Simulation summary

silver copper indium telluride (Ag3CuIn4Te8) (P-4, no. 81); r2SCAN+rVV10; mass-specific isochoric heat capacity at 298 K 0.208 J/(g K)
CoInGa2O6 (C2/c); HSE06; ε∞ 4.42; refractive index n 2.10; birefringence δ 0.243; reflectivity below the band gap 0.126; electronic polarisability 14.7 Å³ per formula unit
gold indium sulfide (AuInS2) (R-3m, no. 166), at 600 K; r2SCAN; lattice thermal conductivity κL in the a direction 3.2 W/mK; κ_lat (b axis) 3.2 W/mK; lattice thermal conductivity along [001] 7.3 W/mK
Ca3Rh8B6 (Fmmm), electrons; r2SCAN + spin-orbit coupling (remark: The undoped crystal's own electrons and holes change the coefficient by 10 μV/K or more up to 10²¹ per cm³ at 300 K, up to 10²¹ at 600 K and up to 10²¹ at 900 K, and the second set's often at heavier doping and lower temperature too. Those values, of which some even have their sign reversed, hang on the overlap, and on giving electrons and holes the same relaxation time. r2SCAN can close a real gap); Seebeck coefficient at 600 K and a carrier concentration of 1e+18 cm⁻³ -1 μV/K; Seebeck coefficient at 600 K and a carrier concentration of 1e+19 cm⁻³ -1 μV/K; Seebeck coefficient at 600 K and a carrier concentration of 1e+20 cm⁻³ -1 μV/K; Seebeck coefficient at 600 K and a carrier concentration of 1e+21 cm⁻³ 2 μV/K